DFT results

Compound	Symmetry	Functional	Result
ThFe₁₂	P6/mmm, no. 191	DFT (r2SCAN)	largest atomic magnetic moment 2.99 μB; magnetization 2.04 T; magnitude of the spin polarisation of the Fermi-level density of states 46 %; FM stabilisation energy against the most favourable competing order 66 meV per magnetic atom
KLiS₂O₇	P2, no. 3	hybrid DFT (HSE06)	theoretical direct band gap 7.23 eV; ρ 2.00 g/cc; energy relative to competing phases 47 meV atom⁻¹
silver orthothiophosphate (Ag₃PS₄)	I4̄3m, no. 217	DD-r2SCANH with spin-orbit coupling	DD-r2SCANH minimum direct gap minus fundamental gap 0.38 eV
Cs₂Li₂HfTe₄	C222, no. 21	DFT (r2SCAN)	ρ 4.63 g/cc; energy relative to competing phases -16 meV atom⁻¹; cohesion energy 3.46 eV per atom
LiGaF4	C2221	DFT (PBE)	ρ 1.90 g/cc; energy relative to competing phases 39 meV atom⁻¹; cohesion energy 4.17 eV per atom
Ni6B	Ccce	DFT (r2SCAN)	largest atomic magnetic moment 0.65 μB; magnetization 0.39 T; magnitude of the spin polarisation of the Fermi-level density of states 62 %; FM stabilisation energy against the most favourable competing order 9.2 meV per magnetic atom
AgHgVO₄	Pc, no. 7	DFT (r2SCAN)	theoretical direct band gap 2.03 eV
BaYAgTe₃	Cmcm, no. 63	hybrid DFT (HSE06)	theoretical electronic band gap 1.36 eV
CaMg₂(SO₄)₃	P6₃/m, no. 176	DFT (r2SCAN)	atomic volume 12.3 A^3/atom
NaRuO2	C2/m	r2SCAN+rVV10	ρ 6.09 g/cc; energy relative to competing phases 59 meV atom⁻¹; cohesion energy 4.73 eV per atom; Fermi-level density of states 0.11 per eV per atom
LiCuS	Ibam, no. 72	r2SCAN+rVV10	ρ 3.76 g/cc; energy relative to competing phases 62 meV atom⁻¹; cohesion energy 3.75 eV per atom
Rb₂Pb₂Ge₂O₉	Cmcm, no. 63	DFT (r2SCAN)	formation energy -1.50 eV per atom